DFT results

An Al atom (bonded to 3 C, and to N of the surface) of intact adsorbed AlMe3 on β-Si₃N₄(101̄0) (4.5 NH₂/nm², 4.5 NH/nm²) (at a coverage of 0.76/nm²) was studied in r2SCAN+rVV10, where its smallest bond length d(Al–C) equals 1.98 Å, its maximum bond distance r_max(Al–C) equals 2.01 Å, its length of the Al-N bond to the substrate equals 2.03 Å and its z coordinate relative to the highest non-hydrogen atom of the slab without adsorbate equals 1.3 Å.